DFT results

crystal & system & method & remark & result \\
\hline
gas-phase reaction NH3 + Si(OCH3)(OSiH3)3 → CH3OH + Si(NH2)(OSiH3)3 & second reactant: a molecular model of a methoxy group; surface modeled: silica & PBE0-D3(BJ)//ωB97X-D3(BJ) & not checked against measurements & enthalpic barrier at 298 K from infinitely separated reactants along the singlet reaction path 117.5 kJ/mol \\
gas-phase reaction SiCl(CH3)3 + SiH(NH2)3 → SiH(CH3)3 + SiCl(NH2)3 & second reactant: a molecular model of a hydride on nitride; surface modeled: silicon nitride & PW6B95-D3(BJ)//ωB97X-D3(BJ) & not checked against measurements & enthalpic barrier at 298 K from infinitely separated reactants along the singlet reaction path 133.5 kJ/mol \\
gas-phase reaction ZrMe4 + H2O → ZrMe3(OH) + CH4 & - & PBE0-D3(BJ) & not checked against measurements; the reactants first form a complex; the barrier from the reactants' complex may be much higher & single-step enthalpy of the transition state relative to separated reactants at 298 K -16.6 kJ/mol; activation entropy ΔS‡ at 298 K and 1 bar, elementary step, referenced to the isolated reactants -144 J/(mol K) \\
gas-phase reaction Ru(allyl)2(CO)2 + NH3 → Ru(allyl)(NH2)(CO)2 + propene & - & r2SCAN-D4//PBE0-D3(BJ) & not checked against measurements; the saddle lies below the separated products; the barrier from the reactants' complex may be much higher & single-step enthalpy of the transition state relative to separated reactants at 298 K 45.2 kJ/mol \\
gas-phase abstraction reaction of O atoms with SiH(CH$_{3}$)$_{3}$ to give SiH(CH$_{2}$)(CH$_{3}$)$_{2}$ and OH & - & r2SCAN-D4//ωB97X-D3(BJ) & the same calculation in ωB97M-V missed its lab check on activation energies & ΔH‡(298 K) relative to separated reactants on the triplet surface -22.6 kJ/mol \\
gas-phase reaction Al(iPr-amd)I2 → Al(CH3)I2 + CH3CH(CH3)NCNCH(CH3)CH3 & iPr-amd: N,N'-diisopropylacetamidinate & CCSD(T)//PBE0-D3(BJ) & the same calculation in ωB97M-V missed its lab check on main-group barriers; the saddle lies below the separated products; a bond opens before this saddle, over an unknown barrier & activation enthalpy of an individual reaction step at 298 K 257.2 kJ/mol \\
gas-phase reaction Al(N(CH3)2)3 → AlH(N(CH3)2)2 + CH3NCH2 & - & optB88-vdW//PBE0-D3(BJ) & the same calculation in ωB97M-V missed its lab check on main-group barriers & activation enthalpy of an individual reaction step at 298 K 157.6 kJ/mol \\
gas-phase reaction HfI4 + SiCl(OSiH3)3 → HfClI3 + SiI(OSiH3)3 & second reactant: a molecular model of a chloride; surface modeled: silica & r2SCAN-D4//ωB97X-D3(BJ) & not checked against measurements; another of the model's groups binds in the highest saddle, which may lie too low & enthalpic barrier at 298 K from infinitely separated reactants along the singlet reaction path 75.0 kJ/mol \\
the gas-phase reaction La(OEt)3 + NH3 → La(NH2)(OEt)2 + EtOH & - & ωB97M(2)//PBE0-D3(BJ) & not checked against measurements; the saddle lies below the separated products; the reactants first form a complex; the barrier from the reactants' complex may be much higher & single-step enthalpy of the transition state relative to separated reactants at 298 K -5.1 kJ/mol \\
gas-phase reaction HfI4 + cyclo[OSiH2OSiH2OSiH2] → Hf(OSiH2OSiH2OSiH2I)I3 & second reactant: a molecular model of a siloxane ring of three Si; surface modeled: silica & r2SCAN-D4//ωB97X-D3(BJ) & not checked against measurements & enthalpic barrier at 298 K from infinitely separated reactants along the singlet reaction path 63.8 kJ/mol \\
gas-phase reaction Ca(OEt)2 → Ca(OH)(OEt) + C2H4 & - & CCSD(T)//PBE0-D3(BJ) & not checked against measurements & single-step barrier height in enthalpy at 298 K 263.9 kJ/mol \\
gas-phase protolysis Mo(N(CH3)2)4 + CH3OH → Mo(N(CH3)2)3(CH3O) + HN(CH3)2 & - & r2SCAN-D4//ωB97X-D3(BJ) & the same calculation in ωB97M-V missed its lab check on activation energies & enthalpic barrier at 298 K from infinitely separated reactants along the singlet reaction path 3.0 kJ/mol \\
gas-phase reaction Pb(NEtMe)2 → Pb(NHMe)(NEtMe) + C2H4 & - & CCSD(T)//PBE0-D3(BJ) & not checked against measurements & single-step barrier height in enthalpy at 298 K 243.3 kJ/mol \\
gas-phase reaction Al(CH3)ClI → AlI + CH3Cl & - & optB88-vdW//PBE0-D3(BJ) & the same calculation in ωB97M-V missed its lab check on main-group barriers & activation enthalpy of an individual reaction step at 298 K 368.1 kJ/mol \\
the gas-phase reaction CH3NHCH2CH2N(CH3)CH3 → CH3N(CH3)CH2CH2NCH2 + H2 & - & optB88-vdW//PBE0-D3(BJ) & the same calculation in ωB97M-V missed its lab check on main-group barriers & activation enthalpy of an individual reaction step at 298 K 247.4 kJ/mol \\
the gas-phase reaction Cu(hfac)(vtms) + H2 → CuH(vtms) + Hhfac & hfac: hexafluoroacetylacetonato, vtms: vinyltrimethylsilane & ωB97M-V & not checked against measurements; the saddle lies below the separated products; oxidative addition wasn't searched & single-step enthalpy of the transition state relative to separated reactants at 298 K 119.7 kJ/mol; Δ‡G (one step, 298 K, 1 bar, from separated reactants) 153 kJ/mol; Δ‡G (one step, 500 K, 1 bar, from separated reactants) 177 kJ/mol; Δ‡G (one step, 700 K, 1 bar, from separated reactants) 202 kJ/mol; activation entropy ΔS‡ at 298 K and 1 bar, elementary step, referenced to the isolated reactants -112 J/(mol K) \\